## SiO2(101) (α-cristobalite, OCH3 coverage 4.9 nm⁻²), reaction Ru(tmm)(CO)3 → Ru(tmm)(CO)2* + CO (Ru(tmm)(CO)3 = tricarbonyl(trimethylenemethane)ruthenium), 1.63 nm² cell
ωB97M-V//r²SCAN+rVV10 results
remark: r2SCAN+rVV10 missed its lab check on barriers
activation energy from the adsorbed state: 1.67 eV
energy of the transition state with respect to the separated reactants: 1.11 eV

## TiN(111) capped with a complete NH layer in place of the next N layer, reaction N-H* + HfCp(NMe2)3 → N-Hf(C5H5)(NMe2)2* + HNMe2 (HfCp(NMe2)3 = (cyclopentadienyl)tris(dimethylamido)hafnium), 0.93 nm² cell
optB88-vdW//r²SCAN+rVV10 results
remark: r2SCAN+rVV10 missed its lab check on barriers; a higher saddle may lie on the way; crowded by its periodic images; the saddle covers only part of the step
activation energy from the adsorbed state: 1.69 eV
energy of the transition state with respect to the separated reactants: 0.58 eV

## bare W(110), reaction C7H18NO2Si* → C3H8N* + C4H10O2Si* at a full inhibitor layer of (3-aminopropyl)triethoxysilane (bound by APTES → SiC7H18NO2* + C2H5O*; 1.3 per nm²), 1.48 nm² cell
rev-vdW-DF2//r²SCAN+rVV10 results
remark: r2SCAN+rVV10 missed its lab check on layers' densities and losses
activation energy (E_act): 0.75 eV

## Mo(110)-(2×1)-O (0.5 ML, threefold hollow sites), reaction Hf(NEtMe)4 → Hf(NEtMe)3* + NEtMe* (Hf(NEtMe)4 = tetrakis(ethylmethylamido)hafnium), 1.12 nm² cell
r²SCAN+rVV10 results
remark: this method missed its lab check on barriers; a lower path may exist; crowded by its periodic images
activation energy from the adsorbed state: 0.21 eV
energy of the transition state with respect to the separated reactants: -2.72 eV

## bare Co(0001) surface, reaction C5H7O2* + H2O → Hacac + OH* at a full inhibitor layer of acetylacetone (enol) (bound by Hacac → C5H7O2* + ½ H2; 2.7 per nm²), 1.47 nm² cell
rev-vdW-DF2//r²SCAN+rVV10 results
remark: r2SCAN+rVV10 missed its lab check on layers' densities and losses; a higher saddle may lie on the way
activation energy from the adsorbed state: 0.76 eV
energy of the transition state with respect to the separated reactants: 0.46 eV

## amorphous WO3 with 4.1 OH per nm² (a model of tungsten's native oxide), carrying the product of Ru(PhEt)(Et-chd) → Ru(PhEt)* + Et-chd, reaction Ru(PhEt)* + H2 → RuH(PhEt)* + H* (with that H on an atom that held the fragment), 1.46 nm² cell
r²SCAN+rVV10 results
remark: not checked against measurements; a lower path may exist; one patch of a glass that a learned potential made; the precursor's own reaction is doubtful
activation energy from the adsorbed state: 0.56 eV
energy of the transition state with respect to the separated reactants: 0.46 eV

## amorphous Si2N2O with 1.7 NH2, 3.4 OH and 3.4 NH per nm², reaction O-H* + Ru(PhEt)(Et-chd) → O-Ru(PhEt)(Et-chd·H)* (Ru(PhEt)(Et-chd) = (1-ethyl-1,4-cyclohexadiene)(ethylbenzene)ruthenium), 1.18 nm² cell
r²SCAN+rVV10 results
remark: this method missed its lab check on barriers; a lower path may exist; its edge-sharing tetrahedra may be unusually reactive; one patch of a glass that a learned potential made; the slab has a lower form
activation energy from the adsorbed state: 1.56 eV
energy of the transition state with respect to the separated reactants: 0.58 eV

## amorphous MoO3 with 4.1 OH per nm² (a model of molybdenum's native oxide), reaction [C2H3O2]* + MoCl5 → Cl* + [C2H3O2]MoCl4* at a full inhibitor layer of acetic acid (bound by AcOH + OH* → C2H3O2* + H2O; 4.1 per nm²), less one molecule per cell,, 1.46 nm² cell
r²SCAN+rVV10 results
remark: not checked against measurements; an unconfirmed saddle; one patch of a glass that a learned potential made; the reference layer relaxed to a lower form
activation energy from the adsorbed state: 1.38 eV

## amorphous HfO2 with 6.7 OH per nm², carrying the product of Ru(chd)(CO)3 → Ru(chd)(CO)2* + CO, reaction Ru(chd)(CO)2* + H2 → RuH(CO)2(chd·H)* (and then RuC8H10O2 leaves to the gas), 1.19 nm² cell
HSE06-D3(BJ)//r²SCAN+rVV10 results
remark: not checked against measurements; a higher saddle may lie on the way; a lower path may exist; one patch of a glass that a learned potential made
activation energy from the adsorbed state: 0.81 eV
energy of the transition state with respect to the separated reactants: 0.68 eV

## wurtzite CoO(0001) with 5.7 bridging OH per nm² (a model of cobalt's native oxide), reaction C6H11* + H2O → C6H12O + H* at a full inhibitor layer of 3-hexyne (bound by hexyne + H* → C6H11*; 2.8 per nm²), 1.40 nm² cell
r²SCAN+rVV10 results
remark: this method missed its lab check on layers' densities and losses; a higher saddle may lie on the way; a lower path may exist; includes a rearrangement of the surface
activation energy from the adsorbed state: 2.15 eV

## a-TiO2 (4.1 OH/nm²) after the reaction O-H* + Mo(NMe2)4 → O-Mo(NMe2)3* + HNMe2, reaction Mo(NMe2)3* + H2 → MoH(NMe2)2* + HNMe2, 1.46 nm² cell
HSE06-D3(BJ)//r²SCAN+rVV10 results
remark: not checked against measurements; a lower path may exist; one patch of a glass that a learned potential made; the precursor's own reaction is doubtful
activation energy from the adsorbed state: 0.70 eV
energy of the transition state with respect to the separated reactants: 0.62 eV

## amorphous Al2O3 with 7.2 OH per nm² plus the O-MoO2Br* groups left by O-H* + MoO2Br2 → O-MoO2Br* + HBr, reaction MoO2Br* + H2 → MoHOBr(OH)*, 1.11 nm² cell
rev-vdW-DF2//r²SCAN+rVV10 results
remark: not checked against measurements; one patch of a glass that a learned potential made; the slab has a lower form
activation energy from the adsorbed state: 1.74 eV
energy of the transition state with respect to the separated reactants: 1.64 eV
reaction energy from the separated reactants to the adsorbed products: 0.46 eV

## disordered RuO2/Ru(0001) with 3.8 OH nm⁻², a stand-in for ruthenium's native oxide, reaction Ru(chd)(CO)3 → Ru(chd)(CO)2* + CO (Ru(chd)(CO)3 = tricarbonyl(1,3-cyclohexadiene)ruthenium), 1.57 nm² cell
rev-vdW-DF2//r²SCAN+rVV10 results
remark: r2SCAN+rVV10 missed its lab check on barriers; a lower, reacted state exists; a structure isn't fully relaxed; its electronic state is in doubt; one patch of a glass that a learned potential made; other bonds change too
activation energy from the adsorbed state: 0.87 eV

## non-crystalline Si3N4 with areal densities of 4.3 F and 4.3 NH per square nanometre, reaction F* + Hf(MeCp)2Me(OMe) → OMe* + Hf(MeCp)2MeF (Hf(MeCp)2Me(OMe) = methoxo(methyl)bis(methylcyclopentadienyl)hafnium), 1.16 nm² cell
rev-vdW-DF2//r²SCAN+rVV10 results
remark: r2SCAN+rVV10 missed its lab check on barriers; a higher saddle may lie on the way; its edge-sharing tetrahedra may be unusually reactive; one patch of a glass that a learned potential made; the slab has a lower form
activation energy from the adsorbed state: 1.08 eV
energy of the transition state with respect to the separated reactants: 0.17 eV

## Ru(0001), with a quarter layer of O in hcp hollows (2×2), reaction Hf(MeCp)2Me(OMe) → Hf(MeCp)2Me* + OMe* (Hf(MeCp)2Me(OMe) = methoxo(methyl)bis(methylcyclopentadienyl)hafnium), 1.01 nm² cell
rev-vdW-DF2//r²SCAN+rVV10 results
remark: r2SCAN+rVV10 missed its lab check on barriers; a lower path may exist; crowded by its periodic images
activation energy from the adsorbed state: 0.62 eV
energy of the transition state with respect to the separated reactants: -0.69 eV

## bare Cu(100) surface, reaction [C6H6N]* + Ru(EtCp)2 → EtCp* + [C6H6N]Ru(EtCp) (Ru(EtCp)2 = bis(ethylcyclopentadienyl)ruthenium) at a full inhibitor layer of aniline (bound by aniline → C6H6N* + ½ H2; 3.9 per nm²), 1.01 nm² cell
rev-vdW-DF2//r²SCAN+rVV10 results
remark: not checked against measurements; a higher saddle may lie on the way; a surface atom is drawn up, over an unknown barrier; an inhibitor lifts off the surface, over an unknown barrier; crowded by its periodic images; from a constrained structure, not a true saddle; the true top may be higher
activation energy from the adsorbed state: 4.20 eV

## bare (100)-oriented Si0.5Ge0.5 surface reconstructed into a p(2×2) pattern of tilted dimers, reaction Si3H8 → SiH(SiH3)2* + H*, 1.22 nm² cell
rev-vdW-DF2//r²SCAN+rVV10 results
remark: r2SCAN+rVV10 missed its lab check on barriers; a lower path may exist; one random arrangement of the alloy
activation energy from the adsorbed state: 0.34 eV
energy of the transition state with respect to the separated reactants: -0.37 eV

## hydroxylated m-ZrO2(-111) with 4.5 bridging OH/nm², reaction C2H5O* + H2 → EtOH + H* at a full inhibitor layer of ethanol (bound by EtOH + OH* → C2H5O* + H2O; 4.5 per nm²), 1.33 nm² cell
ωB97M-V//r²SCAN+rVV10 results
remark: r2SCAN+rVV10 missed its lab check on layers' densities and losses
activation energy from the adsorbed state: 1.54 eV
energy of the transition state with respect to the separated reactants: 1.39 eV
reaction energy from the separated reactants to the adsorbed products: 0.84 eV
overall energy change of reaction from isolated reactants to isolated products: 2.07 eV
energy of desorption of the volatile product: 1.22 eV